Computed values

Co3 Cu1 (#187) by DFT-PBE → unit-cell edge length a 2.499 angstrom, c-axis length 8.225 angstrom, ρ_calc 8.968 g/cm3, mean nearest-neighbour (NN) spacing 2.464 angstrom
In3GaTe4 (I422), +1.5% biaxial strain in the (001) plane by DFT (LDA) → unit-cell edge length a 8.208 angstrom, c-axis length 6.880 angstrom, ρ_calc 6.624 g/cm3, mean nearest-neighbour (NN) spacing 2.966 angstrom, shortest Te–neighbor distance in the first coordination shell 2.807 angstrom, longest Te bond length in the first coordination shell 2.807 angstrom
Mg1 O6 Os1 Sr2 (#225) by DFT-PBEsol → unit-cell edge length a 7.864 angstrom, ρ_calc 6.633 g/cm3, mean nearest-neighbour (NN) spacing 2.100 angstrom
Mo2 S8 Ta1 W1 (#25), -1.6% [001] uniaxial strain by PBE+D3(BJ) → unit-cell edge length a 3.204 angstrom, b-axis length 11.98 angstrom, c-axis length 5.444 angstrom, ρ_calc 6.459 g/cm3, mean nearest-neighbour (NN) spacing 2.403 angstrom, shortest S–neighbor distance in the first coordination shell 2.395 angstrom
Hg2TeS (Fmmm), at 4 GPa by DFT-PBEsol → unit-cell edge length a 7.279 angstrom, b-axis length 8.822 angstrom, c-axis length 11.45 angstrom, ρ_calc 10.13 g/cm3, mean nearest-neighbour (NN) spacing 2.713 angstrom, average first-shell bond length around the Hg site 3.221 angstrom
SrC2-I by DFT-PBEsol → unit-cell edge length a 4.056 angstrom, c-axis length 6.753 angstrom, ρ_calc 3.337 g/cm3, mean nearest-neighbour (NN) spacing 1.757 angstrom; vs measured: a = 4.11, c = 6.68 Å (tetragonal), density 3.2 g/cm³ (tetragonal)
C1 Ge2 Si2 Sn1 (#8), (001)-plane biaxial strain: -1.2% by DFT (r2SCAN) → unit-cell edge length a 12.40 angstrom, b-axis length 3.638 angstrom, c-axis length 5.416 angstrom, ρ_calc 4.952 g/cm3, mean nearest-neighbour (NN) spacing 2.128 angstrom, shortest Si–neighbor distance in the first coordination shell 1.884 angstrom
N6 Nb1 Ta5 (#8), -1% [010] uniaxial strain by DFT-PBE → unit-cell edge length a 10.49 angstrom, b-axis length 5.788 angstrom, c-axis length 5.245 angstrom, ρ_calc 13.03 g/cm3, mean nearest-neighbour (NN) spacing 2.091 angstrom, shortest N–neighbor distance in the first coordination shell 2.052 angstrom
Ag1 Al1 O8 W2 (#13) by DFT (r2SCAN) → unit-cell edge length a 10.00 angstrom, b-axis length 5.654 angstrom, c-axis length 4.892 angstrom, ρ_calc 7.571 g/cm3, mean nearest-neighbour (NN) spacing 1.870 angstrom, conventional unit cell angle β 90.13 °
18R-ZnS (#160) by DFT-PBEsol → unit-cell edge length a 3.783 angstrom, c-axis length 55.70 angstrom, ρ_calc 4.219 g/cm3, mean nearest-neighbour (NN) spacing 2.317 angstrom; vs measured: a = 3.82, c = 46.8 Å (15R, hexagonal axes); ZnS (phase not stated): density 4.09 g/cm³ (298 K, CVD)
Ag2 In1 (#194), at p = 2.5 GPa by DFT-PBE → unit-cell edge length a 4.787 angstrom, c-axis length 5.791 angstrom, ρ_calc 9.552 g/cm3, mean nearest-neighbour (NN) spacing 2.808 angstrom, shortest In–neighbor distance in the first coordination shell 2.764 angstrom, longest In bond length in the first coordination shell 3.120 angstrom
ZrWMo2S8 (Pmm2), +1% uniaxial strain along [100] by PBE+D3(BJ) → unit-cell edge length a 3.261 angstrom, b-axis length 11.97 angstrom, c-axis length 5.620 angstrom, ρ_calc 5.475 g/cm3, mean nearest-neighbour (NN) spacing 2.425 angstrom, shortest S–neighbor distance in the first coordination shell 2.409 angstrom